crystal  space group  case  functional  remark  mean electron effective mass [electron masses]
BaPbHgO₂I₂  Cm  -  HSE06  -  0.73
Y2SnTe4  Cm  at 2 GPa  r²SCAN  -  0.36
Hg₃Bi₂S₂Cl₈  C2/m  -  r2SCAN+D3(BJ)  -  1.43
Ge₂H₄O₂SSe  Pc  at a pressure of 1 GPa  r2SCAN+D3(BJ)-ATM  -  0.82
AgGaSe2O8  C2/m  +2.4% uniaxial strain along [001]  LDA  -  0.41
ZrS3  Cmcm  at 1.5 GPa  HSE06+D3  -  0.70
copper mercury scandium selenide CuHg₂ScSe₄  Cm  -  r²SCAN  -  0.10
scandium aluminum oxide ScAlO₃  P6₃/mmc  -  WC  -  0.74
BaZn7O8  P3m1  -  PBEsol  -  0.17
C₁₆H₆F₄N₂O₂  P2₁/c  at a pressure of 6 GPa  HSE06+D3(BJ)  doubtful: the cell isn't fully relaxed  3.93
BiOI  -  two-dimensional structure, biaxial in-plane strain ε = +2.25%  LDA  -  0.17
CoSCl  C2/m  -  HSE06  -  0.75
barium rhenium fluoride BaReF₆  R3̄m  -  HSE06  -  3.79
BeZn₅S₅Se  P3m1  -  PBEsol  -  0.18
CsScH₂P₂O₈  P2₁/c  uniaxial [100] strain of +4.5%, laterally clamped  HSEsol+SOC  -  0.90
calcium lutetium copper sulfide CaLuCuS₃  Cmcm  -  r²SCAN  -  0.68
Sc₂VAsO₈  I4̄  +2% [001] uniaxial strain  PBEsol  -  3.30
Li₂CdSTe  P3m1  +3% isotropic strain within the (0001) plane  LDA  -  0.14
beta-tetrathiafulvalene (C₆H₄S₄)  -  -  MVS  doubtful  3.33
KMg₄PAs₂  P4/mmm  at a pressure of 4 GPa  r²SCAN  doubtful  0.32
Cs2HfBr5I  I4mm  +2% biaxial strain in the (110) plane  PBEsol  doubtful  1.41
In₇P₄As₃  R3m  R3m ordered phase, 29% dissimilar pairs  MS0  -  0.03
InTaO4  Cmcm  -0.8% biaxial strain in the (001) plane  AM05  -  0.61
SnZnSSe  P3m1  ε_biax = +3% in the (0001) plane, all other strains zero  LAK  -  0.18
CClAs  I4mm  at a pressure of 1.5 GPa  HSE06+D3  -  0.83
copper bismuth aluminum selenide Cu₂BiAlSe₄  I4̄2m  -  N12  -  0.67
sodium lithium zinc oxide NaLiZnO₂  P3m1  -  HSE06  -  0.33
Zn₂HgS₂Te  Cm  at the lattice parameters of Cd₂HgS₂Te  WC  doubtful: the gap is so narrow that the bands may be inverted  0.05
C₂N₂S₂Se  Pnma  at a pressure of 1 GPa  HSE06+D3(BJ)  -  0.73
BaCaScNbO₆  R3  -  revTPSS  doubtful  1.47
K₅AgO₂Se  P4/mmm  -  HSE06  -  0.58
Mn2SeTe  Cm  -  MGGAC  -  0.84